Simulation summary

Calculations on monoclinic WCrN2 in Cm, monoclinic ((001) in-plane biaxial strain of -2.25%, no out-of-plane cell relaxation) with hybrid DFT (HSE06) yield a calculated E_gap of 0.0 eV. Calculations on rhombohedral LaH2Br in R-3m, rhombohedral (lattice fixed to that of LaH2I) with r2SCAN+D3(BJ) yield a C44 of -2.37 GPa. With DFT (PBEsol), we obtain for rhombohedral ZrHf5Se3 in R3, rhombohedral a V/N of 21 Å³ per atom. Calculations on Nb2Co3Mo in R-3m with r2SCAN+rVV10 yield a V/N of 13 Å³ per atom.